DFT results

We ran rev-vdW-DF2 on the band of the Si-N stretch of NH2 bonded to Si (mixed with the motion of the slab's own bonds; one mode per cell) at the reacting site after the step N-HfCl2(NH2)* + NH3 → N-HfCl(NH2)2* + HCl (earlier: HfCl4 binds at N-H and loses Cl as HCl, then NH3 replaces the grafted group's Cl with NH2, releasing HCl) on (0001) surface of β-Si₃N₄ bearing 6.0 NH₂ and 6.0 NH per square nanometer (1.5 nm² cell) (remark: the product may have lower forms) and found that its avg. bond length (stretching bonds) is 1.746 Å. We ran DFT (PBEsol) on the band of the symmetric Mo-Cl stretch of Cl bonded to Mo (mixed with the motion of the slab's own bonds; skeletal bend at Mo bonded to three Cl and two O; one mode per cell) at the reacting site after the step O-MoCl4* + H2O → O-MoCl3(OH)* + HCl (earlier: MoCl5 binds at O-H and loses Cl as HCl) on hydroxylated α-Al2O3(0001), with 15.3 bridging OH per nm² (1.4 nm² cell) (remark: the product may have lower forms) and found that its avg. bond length (stretching bonds) is 2.325 Å. We ran rev-vdW-DF2 on the band of the Rh-C stretch of C bonded to Ni, O and Rh (mixed with the skeletal bend at Ni bonded to three C and three Rh; one mode per cell) at the reacting site after the step Ni(CO)4 → Ni(CO)3* + CO* on clean (111) surface of rhodium (1.0 nm² cell) (remark: the product may have lower forms) and found that its avg. bond length (stretching bonds) is 1.943 Å. When the band of the Si-O stretch of O bonded to Si and W (mixed with the W-O stretch of O bonded to Si and W; one mode per cell) at the reacting site after the step O-SiMe3* + WF6 → O-WF5* + SiMe3F (earlier: SiMe3(NMe2) binds at O-H and loses NMe2 as HNMe2) on α-cristobalite SiO2(101) with 4.9 single silanols per nm² (1.6 nm² cell) is calculated with r²SCAN+rVV10 (remark: the product may have lower forms), the avg. bond length (stretching bonds) is 1.660 Å, the Cartesian spring constant between the bonded atoms along the internuclear axis is 16.5 eV/Å² and the weight of the assigned motion in the band is 48 %. When the band of the O-H stretch of hydrogen-bonded OH bonded to Ga and In (the higher in wavenumber of 2 such; one mode per cell) at the reacting site after the step O-H* + O-WF5* → (O)2WF4* + HF (earlier: WF6 binds at O-H and loses F as HF) on amorphous InGaZnO₄ surface carrying 6.9 × 10¹⁴ OH/cm² (1.2 nm² cell) is calculated with r²SCAN+rVV10 (remark: one small patch, and a learned potential made the glass; the product may have lower forms), the avg. bond length (stretching bonds) is 0.975 Å, the Cartesian spring constant between the bonded atoms along the internuclear axis is 44.2 eV/Å² and the hydrogen-bonding distance r(H···F) is 1.90 Å. We ran DFT (PBEsol) on the band of the C-H stretch of CH3 bonded to Mo and Si (the higher in wavenumber of 2 such; 2 modes per cell) at the reacting site after the step SiMe3(NMe2) → SiMe3* + NMe2* on clean (110) surface of molybdenum (1.1 nm² cell) (remark: the product may have lower forms) and found that its avg. bond length (stretching bonds) is 1.104 Å. We ran r²SCAN+rVV10 on the band of the Hf-O stretch of OH bonded to two Hf (mixed with the antisymmetric W-F stretch of F bonded to Hf and W; antisymmetric Hf-O stretch of O bonded to three Hf and W; the lower in wavenumber of 2 such; one mode per cell) at the reacting site after the step O-H* + WF6 → O-WF5* + HF on hydroxylated m-HfO₂(-111) with 2.3 terminal and 2.3 bridging OH groups per nm² (1.3 nm² cell) (remark: other bonds also changed, which the equation doesn't show; the product may have lower forms) and found that its avg. bond length (stretching bonds) is 2.151 Å and its Cartesian spring constant between the bonded atoms along the internuclear axis is 5.0 eV/Å². We ran DFT (PBEsol) on the band of the less bonded S-H stretch of hydrogen-bonded SH2 bonded to Zn (the higher in wavenumber of 2 such; one mode per cell) at the reacting site after the step S-H* + SiMe3(NMe2) → S-SiMe3* + HNMe2 on mixed adlayer of H₂S, SH and H on sphalerite-structure ZnS(110), formed by adsorbing one molecule per top-layer Zn and dissociating a third of the molecules (1.2 nm² cell) (remark: the product may have lower forms) and found that its avg. bond length (stretching bonds) is 1.376 Å. We ran r²SCAN+rVV10 on the band of the antisymmetric Si-H stretch of SiH3 bonded to Si (one mode per cell) at the reacting site after the step Si2H6(g) → SiH3* + SiH3* (at two bonded surface atoms (bare Si and bare Ge)) on otherwise H-terminated Si(110) (1.3 nm² cell) (remark: the product may have lower forms) and found that its avg. bond length (stretching bonds) is 1.487 Å and its Cartesian spring constant between the bonded atoms along the internuclear axis is 16.4 eV/Å². We ran DFT (PBEsol) on the band of the antisymmetric Ru-C stretch of C bonded to two C and four Ru (mixed with the antisymmetric Ru-C stretch of CH bonded to two C and two Ru; one mode per cell) at the reacting site after the step RuCp2 → C10H9Ru* + H* (RuCp2 dissociates at a C-H bond of a ring) on clean (0001) surface of ruthenium (1.0 nm² cell) (remark: the product may have lower forms) and found that its avg. bond length (stretching bonds) is 2.201 Å. We ran DFT (PBEsol) on the band of the antisymmetric C-H stretch of CH3 bonded to N (the 3rd highest in wavenumber of 3 such; 2 modes per cell) at the reacting site after the step Ti(NMe2)4 → Ti(NMe2)3* + NMe2* on clean (111) surface of iridium (1.0 nm² cell) (remark: the product may have lower forms) and found that its avg. bond length (stretching bonds) is 1.113 Å. When the band of the Mo-O stretch of O bonded to Mo and two Ti (one mode per cell) at the reacting site after the step MoO2Cl2 → MoO2Cl* + Cl* on clean (101) surface of anatase TiO₂ (1.2 nm² cell) is calculated with DFT (PBEsol) (remark: the product may have lower forms), the avg. bond length (stretching bonds) is 1.816 Å.